Calculated properties

Within LAK on r²SCAN geometries, a Zn atom (bonded to 4 O; to 5 O without the defect; 2.74 Å from the defect) at an O vacancy holding one H (charge +1; as H on metal; the missing O was bonded to 2 Ga and 2 Zn; nearest metals Ga at 1.8 Å, Ga at 1.9 Å, Zn at 2.5 Å, Zn at 2.7 Å and Zn at 3.3 Å) in amorphous In-Ga-Zn oxide (In:Ga:Zn = 1:1:4) (remark: such values missed their lab check; a learned potential made the glass; includes a lasting rearrangement of the glass) is found to have a zinc-67 quadrupolar coupling C_Q of 21.3 MHz.

An O atom (bonded to 2 Ga and 2 Zn at 1.85 to 2.19 Å) in amorphous 2:3:1 indium-gallium-zinc oxide (sample 4, generated by quenching, no defect introduced) was studied in r²SCAN with semicore states (remark: such values missed their lab check; a learned potential made the glass), where its ¹⁷O NMR quadrupolar coupling parameter C_Q equals -2.09 MHz.

Within r2SCAN, an O atom (bonded to 3 Ga; 2.97 Å from the defect) at an O vacancy holding one H (charge -1; as H on metal; the missing O was bonded to 2 Ga and 1 Zn; nearest metals Ga at 1.8 Å, Ga at 1.9 Å, Ga at 3.1 Å, Ga at 3.1 Å and Zn at 3.3 Å) in amorphous oxide of Ga and Zn in the atomic ratio 2:1 (remark: such values missed their lab check; a learned potential made the glass; metals trap two of the electrons) is found to have a ¹⁷O NMR quadrupolar coupling parameter C_Q of -4.23 MHz and an electric field gradient asymmetry parameter of 0.72.

HF$_{2}$⁻-induced splitting of SiH$_{2}$(GeH$_{3}$)-GeH$_{3}$ (SiGe model cluster) at its Si–Ge bond under aqueous conditions (2 additional explicit water molecules, 1 M etchant, associative mechanism) was studied in ωB97M-V/SMD//B3LYP-D4 (remark: this method missed its lab check; ωB97M-V's barriers for Ge and SiGe are far above those from measured etch rates), where its gas-phase electronic contribution to the activation free energy at 25 °C equals -0.7 kJ mol⁻¹, its continuum solvation contribution to the Gibbs energy of activation at 25 °C equals 43.4 kJ mol⁻¹, its vibrational zero-point term in the activation Gibbs energy at T = 25 °C equals -6.7 kJ mol⁻¹, its thermal enthalpy contribution to the Gibbs free energy of activation at 25 °C equals 3.4 kJ mol⁻¹ and its entropic barrier −TΔS‡ at 25 °C equals 40.8 kJ mol⁻¹.

Within r²SCAN on HSE06 geometries, Ru on Ge's site in rutile GeO2 (P42/mnm) (charge 0, spin 1, about D2h symmetry, nucleus: O with 3 Ge at 1.88 to 1.91 Å, 3.93 Å from the atom with the most spin, mean of 8 alike) is found to have a ¹⁷O nuclear quadrupole coupling e²Qq/h of 7.82 MHz and a Voronoi atomic spin population ρ of 0.004 electrons.

Within rev-vdW-DF2, the band of the Al-O stretch of OH bonded to two Al and Hf (mixed with the Al-O stretch of OH bonded to two Al; one mode per cell) at the reacting site after the step O-H* + O-Hf(OH)3* → (O)2Hf(OH)2* + H2O (earlier: HfCl4 binds at O-H and loses Cl as HCl, then H2O replaces the grafted group's Cl with OH, releasing HCl (three times)) on hydroxylated α-Al2O3(0001), with 15.3 bridging OH per nm² (1.4 nm² cell) (remark: the product may have lower forms) is found to have an average length of the stretching bonds of 1.847 angstrom.

Within r²SCAN+rVV10 on r²SCAN geometries, one impact of a neutral 50 eV Ar atom on HfO$_{2}$($\bar{1}$11) (monoclinic, clean surface) (angle of incidence 55° (normal = 0°), 1.49 Å from O 0.6 Å below the top and 0.70 Å from Hf 0.9 Å below the top, 0 K) (remark: not checked against measurements; one trajectory, not a mean) is found to have a net energy change of the relaxed slab plus any departed species at rest, relative to the pristine slab and the free projectile of 2.50 eV.

CH$_{3}$NH* dissociation into CH$_{3}$* and NH* on Pt(111) was studied in harmonic transition-state theory on RPBE//rev-vdW-DF2, where its decadic logarithm of the forward rate coefficient in s⁻¹ at 200 °C equals -6.2, its decadic logarithm of the forward rate coefficient in s⁻¹ at 300 °C equals -2.7, its decadic logarithm of the forward rate coefficient in s⁻¹ at 400 °C equals -0.3 and its log10 of the backward rate constant in site⁻¹ s⁻¹ at 300 °C and unit coverages equals -5.6.

Within r²SCAN+rVV10 on r²SCAN geometries, an extra W atom in hydrogenated amorphous silicon nitride (SiN:H) with 20% H (charge +1, Fermi level at mid-gap, mean over cells' lowest sites) (remark: not checked against measurements; the glass is a bond-switching model) is found to have a solution energy with respect to elemental bulk W of 2.83 eV and a solution energy relative to a free W atom of -5.52 eV.

A C atom (bonded to H, 2 C and Hf; one of 10 alike) of intact adsorbed HfCp2Cl2 on bare TiN (100) substrate (coverage 0.86 × 10¹⁴ cm⁻²) was studied in r²SCAN on r²SCAN+rVV10 geometries, where its initial-state Bader charge of C (no core hole) equals -0.26 e and its peak-to-peak variation of the initial-state carbon 1s shift among like atoms equals 0.28 eV.

A magnesium-for-tantalum substitution ($\mathrm{Mg_{Ta}}$) in N5 Ta4 (I4/m) was studied in PBEsol on r²SCAN geometries (remark: not checked against measurements), where its defect formation energy of dissolved Mg, chemical potentials fixed by bulk Mg and bulk Ta equals 0.62 eV.

A Zn atom (bonded to 4 O; 3.36 Å from the defect) (the higher in coupling of 2 such) at an O vacancy holding one H (charge +1; as H on metal; the missing O was bonded to 1 Ga and 3 Zn; nearest metals Ga at 1.7 Å, Zn at 2.2 Å, Zn at 2.3 Å, Zn at 2.6 Å and Zn at 3.4 Å) in amorphous oxide of Ga and Zn in the atomic ratio 1:2 was studied in HSE06 on r²SCAN geometries (remark: such values missed their lab check; a learned potential made the glass), where its zinc-67 quadrupolar coupling C_Q equals 22.4 MHz.

Within binary-encounter-Bethe (BEB) theory on G0W0 levels//ωB97X-D3(BJ), gaseous CrO2F (name: fluorodioxochromium) (remark: not checked against measurements) is found to have a total ionisation cross section σ$_{ion}$ for 12 eV electrons of 0.0106 Å², a total ionisation cross section σ$_{ion}$ for 15 eV electrons of 0.288 Å², a total ionisation cross section σ$_{ion}$ for 20 eV electrons of 1.61 Å², a total ionisation cross section σ$_{ion}$ for 30 eV electrons of 3.76 Å², a total ionisation cross section σ$_{ion}$ for 50 eV electrons of 6.01 Å² and a total ionisation cross section σ$_{ion}$ for 70 eV electrons of 6.92 Å².

Si at a subsurface interstitial site of Nb(110) (energetically most favourable site 2.15–4.3 Å into the slab, at 1.6 Si atoms per square nanometre) was studied in r²SCAN+rVV10 on rescaled rev-vdW-DF2 geometries (remark: the same calculation in rev-vdW-DF2 missed its lab check on pure metals; metastable, as a structure with a displaced host atom lies lower), where its absorption energy (Si taken from solid Si, negative if exothermic) equals 1.70 eV and its relative energy (on-surface silicon taken as zero) equals 2.22 eV.

Within r²SCAN+rVV10//rev-vdW-DF2, the dissociation step cyclo[C(CH$_{2}$CH$_{3}$)(SiH)CHCHCHCH]_ads → CpEt_ads + SiH_ads on the CoSi$_{2}$(110) slab with Co and Si in its terminating layer (remark: the same calculation in rev-vdW-DF2 missed its lab check) is found to have a barrier height from the adsorbed reactant to the transition state of 0.53 eV.

Within r2SCAN, C bound to the Ni vacancy in nickel disilicide (Fm$\bar{3}$m) (carbon with 4 Si in its first coordination shell) (remark: not checked against measurements) is found to have an interstitial C–vacancy binding energy without zero-point correction (positive = attractive) of 1.58 eV and an E$_{b}$ of interstitial C to the vacancy (with ZPE, E$_{b}$ > 0 for attraction) of 1.58 eV.

Within PBE0-D3(BJ)//ωB97X-D3(BJ), the precursor complex in the gas-phase ligand metathesis of Nb(CH$_{3}$O)$_{5}$ with Zn(C$_{2}$H$_{5}$)$_{2}$ giving Nb(C$_{2}$H$_{5}$)(CH$_{3}$O)$_{4}$ and Zn(C$_{2}$H$_{5}$)(CH$_{3}$O) (S = 0) (remark: not checked against measurements) is found to have an enthalpy relative to the separated reactants at 298 K of -39.3 kJ mol⁻¹.

The reaction Hf(HCOO)4* → Hf vacancy + Hf(HCOO)4(g) at a top Hf atom (originally bonded to 6 F; already out on the surface, 6.3 Å from its lattice site) on F-terminated m-HfO$_{2}$($\bar{1}$11) (18.3 F nm⁻²) (reconstructed surface, 1.31 nm² cell) was studied in HSE06-D3(BJ)//r²SCAN+rVV10 (remark: not checked against measurements; the last uptake includes an O atom's return to its site; the surface has many rebuilt forms, and lower ones may exist; the surface is metastable, as it has a lower form), where its energy to desorb the etch product equals 4.20 eV.

the gas-phase dissociation CrO2(OH)(OiPr)⁺ → CrO(OH)(OiPr) + O⁺ was studied in ωB97M-V//ωB97X-D3(BJ) (remark: not checked against measurements; the double hybrid and the other functionals disagree; the ion is at best metastable), where its E$_{diss}$ at 0 K equals 7.84 eV.

A magnesium-for-zirconium substitution complexed with a titanium-for-zirconium substitution ($\mathrm{Mg_{Zr}}$–$\mathrm{Ti_{Zr}}$) in monoclinic zirconia (P2$_{1}$/c) (charge -1, spin 1/2, about C1 symmetry, nucleus: Zr with 7 O at 2.03 to 2.26 Å, 2.21 Å from the atom with the most spin) was studied in HSE06 (remark: this charge is never the stable one; the isotropic part is numerically unsure by about 3 MHz; the isotropic part lacks core polarization), where its a$_{iso}$(⁹¹Zr) equals 11.6 MHz.

Within DD-PBE0 on HSE06 geometries, a zinc-for-gallium substitution complexed with an arsenic vacancy ($\mathrm{Zn_{Ga}}$–$\mathrm{V_{As}}$) in zinc-blende gallium arsenide (charge +1, spin 1/2, about Cs symmetry, nucleus: Ga with 4 As at 2.45 to 2.47 Å, 4.04 Å from the atom with the most spin) (remark: this charge is never the stable one) is found to have a Voronoi atomic spin population ρ of 0.017 electrons.

Within r²SCAN+rVV10, the etch step (*N)2(*NH)SiF + HCl(g) → (*N)2SiClF···*NH2 (HCl adding across the Si-N back bond (to *NH)) on NH$_{2}$/NH-terminated a-Si$_{3}$N$_{4}$ (4.3 NH$_{2}$ nm⁻², 4.3 NH nm⁻²) (reacting Si with initial Si–F 1.61 Å and Si–N 1.70, 1.78 and 1.82 Å, 1.16 nm² supercell) (remark: one patch of a glass that a learned potential made; one site of one small amorphous model; the surface is metastable, as it has a lower form) is found to have an energy of the highest occupied state of the initial slab, referenced to vacuum of -4.75 eV and an energy of the lowest unoccupied state of the initial slab, referenced to vacuum of -0.89 eV.

Within PBEsol on rescaled r²SCAN geometries, S trapped at a vacancy of C in Mo2C (Pbcn) (S next to 6 Mo, including the vacancy's formation, S taken from S2 gas, removed C referred to the pure element) (remark: not checked against measurements) is found to have a solution energy without ZPE correction of 1.02 eV and an energy of dissolution (r2SCAN ZPVE included) of 1.08 eV.

Within HSE06, a beryllium-for-gallium substitution complexed with a titanium-for-gallium substitution ($\mathrm{Be_{Ga}}$–$\mathrm{Ti_{Ga}}$) in monoclinic gallium oxide (charge +1, spin 1/2, on the Ga site with 4 O at a mean 1.84 Å and the Ga site with 6 O at a mean 2.00 Å, about Cs symmetry, nucleus: Ga with 6 O at 1.94 to 2.10 Å, 4.18 Å from the atom with the most spin, mean of 2 alike) is found to have a ⁶⁹Ga quadrupolar coupling constant C$_{Q}$ of 9.11 MHz, an asymmetry parameter η of 0.56 and a Voronoi atomic spin population ρ of 0.000 electrons.

the reaction Si3H8* → SiH3SiH2SiH2* + H* on Si-terminated MnP-type RhSi(011) (axes b < a < c) precovered with 4.4 PF3 per nm² (surface cell area 1.58 nm²) was studied in harmonic transition-state theory on r²SCAN+rVV10//rev-vdW-DF2 (remark: the same calculation in rev-vdW-DF2 missed its lab check on clean surfaces' barriers; it may split as it lands; the saddle has no imaginary mode on a rigid slab), where its decadic logarithm of the forward rate coefficient in s⁻¹ at 200 °C equals 11.9, its decadic logarithm of the forward rate coefficient in s⁻¹ at 300 °C equals 11.7 and its decadic logarithm of the forward rate coefficient in s⁻¹ at 400 °C equals 11.6.

A gallium-for-silicon substitution complexed with an interstitial hydrogen atom ($\mathrm{Ga_{Si}}$–$\mathrm{H_{i}}$) in 4H-silicon carbide (4H polytype, charge -1, spin 1/2, on the quasi-cubic site of Si, about Cs symmetry, nucleus: C with 4 Si at 1.88 to 1.91 Å, 2.3 Å from the atom with the most spin) was studied in r²SCAN on HSE06 geometries (remark: this charge is never the stable one; in a test radical the isotropic part was over 25% off the all-electron value), where its isotropic ¹³C hyperfine coupling constant equals 22.0 MHz and its dipolar ¹³C hyperfine coupling constant T (A∥ = a$_{iso}$ + 2T) equals 4.45 MHz.

N2 adsorbed on Ru(0001) precovered with 1.9 (Cp) per nm² (1.59 nm² cell) was studied in RPBE//rev-vdW-DF2 (remark: the same calculation in rev-vdW-DF2 missed its lab check on clean surfaces), where its E$_{ad}$ (negative = bound) equals -0.23 eV.

The reaction O-CrO2Cl* + H2O → O-CrO2(OH)* + HCl (co-reactant's ligand exchange; following O-H* + CrO2Cl2 → O-CrO2Cl* + HCl; the grafted Cr is bonded to one O of the surface) on α-cristobalite SiO$_{2}$(101) surface with a single-silanol density of 4.9 nm⁻² (1.63 nm² surface cell) was studied in ωB97M-V//r²SCAN+rVV10 (remark: not checked against measurements), where its adsorption energy before reaction (negative if bound) equals -0.61 eV, its energy of the separated products relative to the separated reactants equals 0.18 eV, its reaction energy from separated reactants to separated products, best site found equals 0.07 eV, its E(adsorbed products) − E(separated reactants), before desorption equals -0.15 eV and its energy needed to release the adsorbed product into the gas phase equals 0.33 eV.

Within DD-r²SCAN, an yttrium-for-aluminum substitution complexed with a zinc-for-aluminum substitution ($\mathrm{Y_{Al}}$–$\mathrm{Zn_{Al}}$) in wurtzite aluminum nitride (P6$_{3}$mc) (most stable geometry for each charge state) (remark: not checked against measurements) is found to have a relaxation volume of the defect with charge -1, electron chemical potential at the VBM of 16.4 Å³, an Ω$_{rel}$ for q = -1 with E$_{F}$ at the conduction-band minimum of 9.4 Å³, a gradient of formation energy against tensile biaxial strain, (001) plane, charge -1, p-type limit (E$_{F}$ at VBM) of -503 meV/%, a rate of change of the formation energy with uniaxial-stress tensile strain along [100], q = -1, Fermi energy at the valence band edge, lowest value over orientations of -181 meV/% and a max ∂E$_{form}$/∂ε for [100] uniaxial stress, tension positive, maximum taken over orientations, charge state q = -1, ε$_{F}$ = VBM of -175 meV/%.

Within rev-vdW-DF2, Ir(CH$_{2}$CHCH$_{2}$)(CO)$_{2}$* dissociation into Ir(CO)$_{2}$* and CH$_{2}$CHCH$_{2}$* on Ir(100) (remark: this method missed its lab check) is found to have a barrier height from the adsorbed reactant to the transition state of 0.16 eV.

Substitutional platinum complexed with substitutional sulfur ($\mathrm{Pt_{Si}}$–$\mathrm{S_{Si}}$) in diamond cubic silicon (charge -1, spin 1/2, about Cs symmetry, nucleus: S with 2 Si at 2.20 Å and 1 Pt at 2.40 Å, part of the defect, 2.4 Å from the atom with the most spin) was studied in r²SCAN on HSE06 geometries (remark: this charge is never the stable one; the isotropic part lacks core polarization), where its isotropic component of the sulfur-33 hyperfine interaction equals -8.31 MHz and its uniaxial hyperfine constant (A∥ − a)/2 of sulfur-33 equals -1.13 MHz.

Within r²SCAN ΔSCF, an O atom (of a hydroxyl; neighbours Ga at 1.86 Å (which has 5 O), In at 2.28 Å (5 O); H at 0.973 Å; 0.97 Å from the defect) at interstitial H (charge +1; as a hydroxyl; nearest metals Ga at 2.5 Å, In at 2.9 Å, In at 2.9 Å, Ga at 3.0 Å and Ga at 3.2 Å) in amorphous oxide of In and Ga in the atomic ratio 1:2 (remark: a learned potential made the glass; the structure isn't a minimum in HSE06; without the cell's charged background, about 0.2 eV higher per unit of positive charge) is found to have an oxygen 1s core-level binding energy minus its mean value in the film without defects of 1.41 eV.